## ZnN2H4Te (P21)
r²SCAN and r²SCAN+rVV10 results
remark: signs depend on the cell's orientation
r12 (ionic): 0.60 pm/V
r61 (ionic): 0.24 pm/V
r32 (ionic): 0.78 pm/V
r22 (ionic): 0.37 pm/V
r41 (ionic): 0.23 pm/V
r63 (ionic): 0.07 pm/V

## gallium sesquiselenide (Ga2Se3) (I41md)
r²SCAN and r²SCAN+rVV10 results
remark: signs depend on the cell's orientation
r33 (ionic): -0.24 pm/V
r13 (ionic): -0.10 pm/V
r51 (ionic): -0.64 pm/V

## MoO2Br2 (Cc)
r²SCAN and r²SCAN+rVV10 results
remark: signs depend on the cell's orientation
r33 (ionic): -14.7 pm/V
r31 (ionic): 3.56 pm/V
r53 (ionic): 2.91 pm/V
r13 (ionic): -3.63 pm/V
r42 (ionic): -0.05 pm/V
r23 (ionic): 0.87 pm/V

## Ba2ZnHfS5 (Cmc21)
r²SCAN and r²SCAN+rVV10 results
remark: signs depend on the cell's orientation
r51 (ionic): 1.22 pm/V
r13 (ionic): 0.86 pm/V
r33 (ionic): -0.32 pm/V
r23 (ionic): -0.22 pm/V
r42 (ionic): 0.37 pm/V

## zinc monoxide (ZnO) (P3m1)
r2SCAN results
remark: signs depend on the cell's orientation
r33 (ionic): -0.63 pm/V
r13 (ionic): -0.07 pm/V
r51 (ionic): 0.16 pm/V
r22 (ionic): 0.00 pm/V

## Mg3Ga2Se6 (R3)
r²SCAN and r²SCAN+rVV10 results
remark: signs depend on the cell's orientation
r11 (ionic): -0.28 pm/V
r33 (ionic): 0.05 pm/V
r51 (ionic): 0.00 pm/V
r13 (ionic): -0.12 pm/V
r41 (ionic): 0.15 pm/V
r22 (ionic): -0.12 pm/V

## SrAu2SiSe4 (I222)
r²SCAN and r²SCAN+rVV10 results
remark: signs depend on the cell's orientation
r41 (ionic): 3.78 pm/V
r52 (ionic): 0.14 pm/V
r63 (ionic): -0.59 pm/V

## ScIn(PO4)2 (I-4m2)
r2SCAN results
remark: signs depend on the cell's orientation
r51 (ionic): -1.41 pm/V
r13 (ionic): -0.66 pm/V